DFT results

| compound | case | method | remark | segregation energy from the film's middle (negative if favorable) [eV per Sn] |
|---|---|---|---|---|
| vacuum-separated ZrO$_2$ (100) slab containing 6 cation planes and constructed from the non-centrosymmetric orthorhombic structure (space group Pca2_1) | c-axis polarization, (1×2) surface cell, unpassivated, 1 Sn on Zr sites in a 51 Å² cell, dopants in the second cation layer | LDA on r²SCAN+rVV10 geometries | the same calculation in r2SCAN+rVV10 missed its lab check; the doped film is only metastable with the dopants in the middle | -0.079 |